First-principles data

* Au4 In1 Mn1 [P4/mmm]: r²SCAN In quadrupolar coupling constant CQ (absolute value) 87.1 MHz, highest zero-field quadrupole resonance frequency of the In nuclei 14.5 MHz
* Cu4 Sn4 Sr3 [I4̄3m]: r²SCAN average volume of strontium atoms by Bader partitioning 20.7 Å^3, average volume of copper atoms by Bader partitioning 16.4 Å^3, average volume of tin atoms by Bader partitioning 34.0 Å^3